Crystal  Symmetry  Theory  Result
BaRu₂Si₂  I4/mmm  DFT (r2SCAN)  mean atoms-in-molecules (AIM) basin volume for Ba 25.8 Å3; mean atoms-in-molecules (AIM) basin volume for Ru 21.2 Å3; mean atoms-in-molecules (AIM) basin volume for Si 17.6 Å3
Cu₂OF₂  Fddd  r2SCAN+U  magnetic moment per atom 0.0 μB/atom